Computed values

| compound | symmetry | case | theory | remark | result |
|---|---|---|---|---|---|
| surface reaction CH$_{2}$NH$_{2}$* → CH$_{2}$* + NH$_{2}$* over Al-terminated D0_23-ZrAl$_{3}$(110) | - | - | harmonic transition-state theory on r2SCAN+rVV10//rev-vdW-DF2 | the same calculation in rev-vdW-DF2 missed its lab check on barriers | log10 of the forward rate constant in s⁻¹ (200 °C) -3.0; log10 of the forward rate constant in s⁻¹ (300 °C) 0.1; log10 of the forward rate constant in s⁻¹ (400 °C) 2.3; log10 of the backward rate constant in s⁻¹ (300 °C, per site at unit coverages) -12.3 |
| solid Ga2(C2H6NO)2(Et)4 (C2H6NO has SMILES NCC[O-]) | - | molecular crystal, space group P21/c, 2 formula units per primitive cell, hypothetical packing copied from the Al analogue | rev-vdW-DF2 | - | density 1.461 g/cm³; lattice constant along the unique axis 9.970 Å; lowest optical phonon wavenumber at Γ 32 cm-1 |
| amorphous indium zinc oxide with an atomic In:Zn ratio of 1:2 | - | Zn atom (neighbours O at 1.99, 1.99, 1.99 and 2.07 Å; H at 1.78 Å; nearest metal Zn at 2.93 Å; 1.78 Å from the defect) at an O vacancy with one H 2.9 Å away (charge -1; as H on metal; the missing O was bonded to 1 In and 3 Zn; the metals nearest to the vacant site are Zn at 1.5 Å, Zn at 1.6 Å, Zn at 1.9 Å, In at 2.7 Å and In at 2.9 Å) | LAK ΔSCF on r2SCAN geometries | not checked against measurements; a learned potential made the glass; metals trap two of the electrons, and in HSE06 such forms are almost never as stable as charge +1; without the cell's charged background, about 0.2 eV higher per unit of positive charge | core-level Zn 2p binding-energy shift (relative to its element's mean in the defect-free film) -0.17 eV |
| the gas-phase protolysis RuCl3I + HI → RuCl2I2 + HCl | - | - | PW6B95-D3(BJ)//ωB97X-D3(BJ) | the same calculation in ωB97M-V missed its lab check on transition metals' reaction enthalpies; a ground state's spin is unsure | reaction enthalpy at 298 K -41.5 kJ/mol |
| (-111) face of bare monoclinic HfO$_{2}$ | - | ordered monolayer of the carboxylic acid C7HF5O2 (R-COOH → RCOO* + H*, R = pentafluorophenyl, H* on a surface anion), packing density 3.44 molecules/nm², 3 per supercell | BEEF-vdW on rev-vdW-DF2 geometries | this kind of calculation missed its lab check; such changes were mostly too negative | change in work function on coating (the step in the vacuum level, with no band bending) -0.25 eV |
| amorphous In-Ga-Zn-O (In:Ga:Zn = 2:1:3) | - | O atom (bonded to 3 In and 1 Zn; 3.17 Å from the defect) at an O vacancy holding one H (charge +1; as H on metal; the missing O was bonded to 3 In and 1 Zn; nearest metals In at 2.0 Å, Zn at 2.3 Å, In at 2.4 Å, In at 2.5 Å and Zn at 2.8 Å) | r²SCAN | not checked against measurements; a learned potential made the glass; without the cell's charged background, about 0.2 eV higher per unit of positive charge; with the core hole its sign may differ | initial-state O 1s binding-energy shift (relative to its element's mean in the defect-free film) 0.26 eV; initial-state O 1s binding-energy shift (relative to the same atom without the defect) -0.03 eV |
| Dy2O3 | Ia-3 | K on Dy's site, on the 8a site with 6 O neighbours at a mean 2.28 Å | HSE06 | a charge may not be stable | emission width at 300 K (electron capture at charge -1) 0.65 eV |
| ordered AlSb$_{0.125}$As$_{0.875}$ | F-43m | Pb$_{Al}$ center, ordered alloy, 16e, As×4 at 2.48 Å on average | DD-RSH-CAM | spin-orbit coupling matters here, and is left out; this method missed its lab check | transition level above valence band (+1/0) 1.31 eV; transition level below conduction band (+1/0) 0.48 eV |
| rock-salt MgO | - | B$_{Mg}$-V$_{O}$ associate, charge +2, spin 1/2, about Cs symmetry, nucleus: Mg with 5 O at 2.03 to 2.10 Å, with the most spin | HSE06 | the isotropic part lacks core polarization | isotropic ²⁵Mg hyperfine coupling a -18.3 MHz; axial ²⁵Mg hyperfine coupling b (A∥ = a + 2b) -1.90 MHz |
| polar orthorhombic (Pca21) ZrO$_{2}$ with La on 12.5% of the cation sites and W on 6.25% of the cation sites | - | cell relaxed to zero stress, single Zr$_{26}$La$_{4}$W$_{2}$O$_{64}$ SQS, all units switched together via the tetragonal structure | PBEsol | not checked against measurements; probably an upper bound; the tetragonal structure is distorted | switching barrier 8.4 meV per formula unit |
| a-InGaZnO$_{4}$ surface at a coverage of 6.9 OH/nm² | - | band of the Ga-O stretch of O bonded to Ga and Mo (mixed with the Mo-O stretch of O bonded to Ga and Mo; the higher in wavenumber of 2 such; one mode per cell) at the reacting site after the step O-H* + O-MoO2Cl* → (O)2MoO2* + HCl (earlier: MoO2Cl2 binds at O-H and loses Cl as HCl), supercell cross-section 1.2 nm² | rev-vdW-DF2 | such values missed their lab check in r2SCAN+rVV10; one small patch, and a learned potential made the glass; the product may have lower forms | harmonic wavenumber 508 cm-1 |
| B on Si's site with added H near the interface of Si4O5N2 on Si(001) | - | 1.1 Å into the Si from interface 1 | HISS | one site in one model; one charge is only metastable; includes a wider rearrangement of the stack; the same calculation in HSE06 missed its lab check | transition level above valence band of Si (+2/+1) 1.84 eV; transition level above valence band of Si (+1/0) -2.14 eV |